amorphous Hf0.84Mg0.16O1.84
functional: r2SCAN with HSE06's shift
remark: a learned potential made the glass
calculated Tauc bandgap Eg: 5.52 eV
RI at 633 nm: 2.057

amorphous Ge0.3Te0.45Se0.25
functional: r2SCAN meta-GGA
remark: a learned potential made the glass
total dielectric constant (electronic + ionic): 18.2

amorphous Si0.11Sb0.13Se0.76
functional: r2SCAN with HSE06's shift
remark: a learned potential made the glass; this method failed a lab check: Tauc gap, between like materials
calculated Tauc bandgap Eg: 1.48 eV

amorphous Fe0.54Co0.34Zr0.12
functional: r2SCAN meta-GGA
remark: a learned potential made the glass
mass density: 7.879 g/cm^3
⟨CN⟩: 12.7
bond length (mean): 2.638 Å
formation energy: 0.0224 eV per atom

amorphous Zr64Y36 oxynitride with 28% N
functional: r2SCAN with HSE06's shift
remark: a learned potential made the glass
calculated Tauc bandgap Eg: 3.39 eV
RI at 633 nm: 2.320

amorphous Ti0.76Zr0.24O2
functional: r2SCAN meta-GGA
remark: a learned potential made the glass
total dielectric constant (electronic + ionic): 29.8

amorphous Zr0.61Hf0.39Ox
functional: r2SCAN with HSE06's shift
remark: a learned potential made the glass
calculated Tauc bandgap Eg: 5.18 eV
RI at 633 nm: 2.150

amorphous Hf0.76Al0.16Ti0.08O1.92
functional: r2SCAN meta-GGA
remark: a learned potential made the glass
total dielectric constant (electronic + ionic): 18.0

amorphous Ga0.08In0.07Te0.85
functional: r2SCAN with HSE06's shift
remark: a learned potential made the glass
RI at 1550 nm: 4.492

amorphous Si60Al40 oxynitride with 40% N
functional: a learned potential
mass density: 2.783 g/cm^3
number density: 83.04 atoms/nm³
mean cation co-ordination number: 4.082

amorphous Ge24Si10Se41Te25
functional: r2SCAN+rVV10
remark: a learned potential made the glass
mass density: 4.426 g/cm^3
Young's modulus E: 18.2 GPa
⟨CN⟩: 2.70
bond length (mean): 2.458 Å
formation energy: -0.155 eV per atom

amorphous Si57La32Y11 oxynitride with 19% N
functional: r2SCAN with HSE06's shift
remark: a learned potential made the glass
RI at 633 nm: 1.859